r²SCAN run on Ir3RhLa2P4 (P-4m2, no. 115) finished: plasma frequency = 3.28 eV, rms Fermi velocity = 3.80 ×10⁵ m/s, resistivity times mean free path = 18.9 ×10⁻¹⁶ Ω m², lowest plasma frequency = 2.21 eV, highest plasma frequency = 3.70 eV, resistivity times mean free path along best axis = 15.0 ×10⁻¹⁶ Ω m²
r²SCAN run on Pt8Ga2Si (C2/m) finished: plasma frequency = 3.43 eV, rms Fermi velocity = 4.16 ×10⁵ m/s, resistivity times mean free path = 19.3 ×10⁻¹⁶ Ω m², lowest plasma frequency = 2.48 eV, highest plasma frequency = 3.96 eV, resistivity times mean free path along best axis = 15.4 ×10⁻¹⁶ Ω m²
r²SCAN run on Bi2Pd3Ca2 (C2/m, no. 12) finished: plasma frequency = 3.75 eV, rms Fermi velocity = 5.33 ×10⁵ m/s, resistivity times mean free path = 19.9 ×10⁻¹⁶ Ω m², lowest plasma frequency = 2.58 eV, highest plasma frequency = 4.69 eV, resistivity times mean free path along best axis = 13.7 ×10⁻¹⁶ Ω m²
r²SCAN run on Sn2InSr2 (P4/mnc, no. 128) finished: plasma frequency = 2.58 eV, rms Fermi velocity = 5.76 ×10⁵ m/s, resistivity times mean free path = 46.3 ×10⁻¹⁶ Ω m², lowest plasma frequency = 1.10 eV, highest plasma frequency = 3.06 eV, resistivity times mean free path along best axis = 33.7 ×10⁻¹⁶ Ω m²
r²SCAN run on Cu5Sc4Sr (P4/mmm, no. 123) finished: plasma frequency = 4.30 eV, rms Fermi velocity = 4.35 ×10⁵ m/s, resistivity times mean free path = 12.2 ×10⁻¹⁶ Ω m², lowest plasma frequency = 2.70 eV, highest plasma frequency = 4.90 eV, resistivity times mean free path along best axis = 9.66 ×10⁻¹⁶ Ω m²
r²SCAN run on Al3Ga2Ti3 (Pmmm, no. 47) finished: plasma frequency = 3.81 eV, rms Fermi velocity = 4.40 ×10⁵ m/s, resistivity times mean free path = 16.1 ×10⁻¹⁶ Ω m², lowest plasma frequency = 3.41 eV, highest plasma frequency = 4.21 eV, resistivity times mean free path along best axis = 14.0 ×10⁻¹⁶ Ω m²
r²SCAN run on ZnAu3La2 (Fmmm, no. 69) finished: plasma frequency = 4.30 eV, rms Fermi velocity = 5.03 ×10⁵ m/s, resistivity times mean free path = 14.8 ×10⁻¹⁶ Ω m², lowest plasma frequency = 3.93 eV, highest plasma frequency = 4.62 eV, resistivity times mean free path along best axis = 13.3 ×10⁻¹⁶ Ω m²
r²SCAN run on GaPd14Te (Amm2, no. 38) finished: plasma frequency = 3.07 eV, rms Fermi velocity = 2.29 ×10⁵ m/s, resistivity times mean free path = 14.3 ×10⁻¹⁶ Ω m², lowest plasma frequency = 2.79 eV, highest plasma frequency = 3.30 eV, resistivity times mean free path along best axis = 12.6 ×10⁻¹⁶ Ω m²
r²SCAN+rVV10 run on HfInTe2 (R3m, no. 160) finished: plasma frequency = 3.08 eV, rms Fermi velocity = 4.80 ×10⁵ m/s, resistivity times mean free path = 26.8 ×10⁻¹⁶ Ω m², lowest plasma frequency = 2.01 eV, highest plasma frequency = 3.49 eV, resistivity times mean free path along best axis = 21.1 ×10⁻¹⁶ Ω m²
r²SCAN run on Rh3SrGe2 (P6/mmm, no. 191) finished: plasma frequency = 4.71 eV, rms Fermi velocity = 6.55 ×10⁵ m/s, resistivity times mean free path = 15.9 ×10⁻¹⁶ Ω m², lowest plasma frequency = 2.80 eV, highest plasma frequency = 7.14 eV, resistivity times mean free path along best axis = 7.57 ×10⁻¹⁶ Ω m²
r²SCAN run on Rh4NiFe (Pmmm, no. 47) finished: plasma frequency = 2.90 eV, rms Fermi velocity = 1.91 ×10⁵ m/s, resistivity times mean free path = 12.6 ×10⁻¹⁶ Ω m², lowest plasma frequency = 2.39 eV, highest plasma frequency = 3.30 eV, resistivity times mean free path along best axis = 11.2 ×10⁻¹⁶ Ω m²
r²SCAN run on Pd5GeAs (P4/mmm, no. 123) finished: plasma frequency = 4.07 eV, rms Fermi velocity = 4.97 ×10⁵ m/s, resistivity times mean free path = 15.7 ×10⁻¹⁶ Ω m², lowest plasma frequency = 3.94 eV, highest plasma frequency = 4.32 eV, resistivity times mean free path along best axis = 15.6 ×10⁻¹⁶ Ω m²
r²SCAN run on Ru6NbHf5 (Immm, no. 71) finished: plasma frequency = 4.03 eV, rms Fermi velocity = 5.29 ×10⁵ m/s, resistivity times mean free path = 18.3 ×10⁻¹⁶ Ω m², lowest plasma frequency = 3.83 eV, highest plasma frequency = 4.34 eV, resistivity times mean free path along best axis = 16.3 ×10⁻¹⁶ Ω m²
r²SCAN run on Ca13Ir2 (P-1) finished: plasma frequency = 2.26 eV, rms Fermi velocity = 3.11 ×10⁵ m/s, resistivity times mean free path = 32.7 ×10⁻¹⁶ Ω m², lowest plasma frequency = 2.10 eV, highest plasma frequency = 2.38 eV, resistivity times mean free path along best axis = 30.5 ×10⁻¹⁶ Ω m²
r²SCAN run on Mn12Dy (I-4m2, no. 119) finished: plasma frequency = 1.22 eV, rms Fermi velocity = 1.72 ×10⁵ m/s, resistivity times mean free path = 60.8 ×10⁻¹⁶ Ω m², lowest plasma frequency = 0.81 eV, highest plasma frequency = 1.79 eV, resistivity times mean free path along best axis = 28.9 ×10⁻¹⁶ Ω m²
r²SCAN run on AlGa2IrSc3Ge2 (Amm2, no. 38) finished: plasma frequency = 2.78 eV, rms Fermi velocity = 4.43 ×10⁵ m/s, resistivity times mean free path = 29.4 ×10⁻¹⁶ Ω m², lowest plasma frequency = 2.65 eV, highest plasma frequency = 3.02 eV, resistivity times mean free path along best axis = 21.2 ×10⁻¹⁶ Ω m²
r²SCAN run on PdCoAs6 (C2/m, no. 12) finished: plasma frequency = 2.37 eV, rms Fermi velocity = 3.27 ×10⁵ m/s, resistivity times mean free path = 31.3 ×10⁻¹⁶ Ω m², lowest plasma frequency = 2.25 eV, highest plasma frequency = 2.51 eV, resistivity times mean free path along best axis = 27.9 ×10⁻¹⁶ Ω m²
r²SCAN+U run on PdFeNi2O6 (R3, no. 146) finished: plasma frequency = 0.80 eV, rms Fermi velocity = 1.24 ×10⁵ m/s, resistivity times mean free path = 102 ×10⁻¹⁶ Ω m², lowest plasma frequency = 0.73 eV, highest plasma frequency = 0.92 eV, resistivity times mean free path along best axis = 80.7 ×10⁻¹⁶ Ω m²
r²SCAN run on IrRuLa2P2O2 (P-4m2, no. 115) finished: plasma frequency = 2.79 eV, rms Fermi velocity = 5.91 ×10⁵ m/s, resistivity times mean free path = 37.4 ×10⁻¹⁶ Ω m², lowest plasma frequency = 0.28 eV, highest plasma frequency = 3.41 eV, resistivity times mean free path along best axis = 25.0 ×10⁻¹⁶ Ω m²
r²SCAN run on InBa3Si (C2/m, no. 12) finished: plasma frequency = 2.07 eV, rms Fermi velocity = 3.53 ×10⁵ m/s, resistivity times mean free path = 46.7 ×10⁻¹⁶ Ω m², lowest plasma frequency = 0.77 eV, highest plasma frequency = 3.31 eV, resistivity times mean free path along best axis = 19.4 ×10⁻¹⁶ Ω m²
r²SCAN+rVV10 run on NiCa (P63/mmc, no. 194) finished: plasma frequency = 3.67 eV, rms Fermi velocity = 4.14 ×10⁵ m/s, resistivity times mean free path = 19.3 ×10⁻¹⁶ Ω m², lowest plasma frequency = 3.61 eV, highest plasma frequency = 3.70 eV, resistivity times mean free path along best axis = 16.8 ×10⁻¹⁶ Ω m²
r²SCAN run on Y6CP2Te3 (C2/m, no. 12) finished: plasma frequency = 3.23 eV, rms Fermi velocity = 5.47 ×10⁵ m/s, resistivity times mean free path = 26.7 ×10⁻¹⁶ Ω m², lowest plasma frequency = 2.09 eV, highest plasma frequency = 3.71 eV, resistivity times mean free path along best axis = 20.7 ×10⁻¹⁶ Ω m²
r²SCAN run on Al4NiYGe2 (R-3m, no. 166) finished: plasma frequency = 3.47 eV, rms Fermi velocity = 7.47 ×10⁵ m/s, resistivity times mean free path = 32.0 ×10⁻¹⁶ Ω m², lowest plasma frequency = 2.62 eV, highest plasma frequency = 3.83 eV, resistivity times mean free path along best axis = 25.9 ×10⁻¹⁶ Ω m²
r²SCAN run on Sr2MgIr3As4 (P-4m2) finished: plasma frequency = 4.06 eV, rms Fermi velocity = 5.08 ×10⁵ m/s, resistivity times mean free path = 16.4 ×10⁻¹⁶ Ω m², lowest plasma frequency = 2.90 eV, highest plasma frequency = 4.53 eV, resistivity times mean free path along best axis = 13.1 ×10⁻¹⁶ Ω m²
r²SCAN run on GaRh5Zr2B2 (P4/mbm, no. 127) finished: plasma frequency = 3.95 eV, rms Fermi velocity = 4.67 ×10⁵ m/s, resistivity times mean free path = 15.7 ×10⁻¹⁶ Ω m², lowest plasma frequency = 1.89 eV, highest plasma frequency = 6.29 eV, resistivity times mean free path along best axis = 6.49 ×10⁻¹⁶ Ω m²
r²SCAN run on Er5Si3 (P63/mcm, no. 193) finished: plasma frequency = 1.86 eV, rms Fermi velocity = 2.56 ×10⁵ m/s, resistivity times mean free path = 40.5 ×10⁻¹⁶ Ω m², lowest plasma frequency = 1.82 eV, highest plasma frequency = 1.94 eV, resistivity times mean free path along best axis = 33.7 ×10⁻¹⁶ Ω m²
r²SCAN run on AuPtRhBa6 (P-31c, no. 163) finished: plasma frequency = 1.95 eV, rms Fermi velocity = 3.29 ×10⁵ m/s, resistivity times mean free path = 46.3 ×10⁻¹⁶ Ω m², lowest plasma frequency = 1.76 eV, highest plasma frequency = 2.04 eV, resistivity times mean free path along best axis = 44.2 ×10⁻¹⁶ Ω m²
r²SCAN run on RuCoFeV (Pmmm, no. 47) finished: plasma frequency = 4.62 eV, rms Fermi velocity = 4.11 ×10⁵ m/s, resistivity times mean free path = 10.2 ×10⁻¹⁶ Ω m², lowest plasma frequency = 3.66 eV, highest plasma frequency = 5.18 eV, resistivity times mean free path along best axis = 8.55 ×10⁻¹⁶ Ω m²
r²SCAN run on CuTa (Pmmn, no. 59) finished: plasma frequency = 4.40 eV, rms Fermi velocity = 5.09 ×10⁵ m/s, resistivity times mean free path = 13.7 ×10⁻¹⁶ Ω m², lowest plasma frequency = 3.44 eV, highest plasma frequency = 4.88 eV, resistivity times mean free path along best axis = 10.7 ×10⁻¹⁶ Ω m²
r²SCAN run on AlNiMgLa (Amm2, no. 38) finished: plasma frequency = 3.02 eV, rms Fermi velocity = 4.12 ×10⁵ m/s, resistivity times mean free path = 23.0 ×10⁻¹⁶ Ω m², lowest plasma frequency = 2.81 eV, highest plasma frequency = 3.38 eV, resistivity times mean free path along best axis = 19.6 ×10⁻¹⁶ Ω m²
r²SCAN run on Zn3La3Ca (Cmmm, no. 65) finished: plasma frequency = 2.14 eV, rms Fermi velocity = 2.62 ×10⁵ m/s, resistivity times mean free path = 30.5 ×10⁻¹⁶ Ω m², lowest plasma frequency = 1.73 eV, highest plasma frequency = 2.55 eV, resistivity times mean free path along best axis = 22.5 ×10⁻¹⁶ Ω m²
r²SCAN run on Rh6Ni2W (C2/m, no. 12) finished: plasma frequency = 3.99 eV, rms Fermi velocity = 2.86 ×10⁵ m/s, resistivity times mean free path = 9.67 ×10⁻¹⁶ Ω m², lowest plasma frequency = 3.84 eV, highest plasma frequency = 4.14 eV, resistivity times mean free path along best axis = 9.10 ×10⁻¹⁶ Ω m²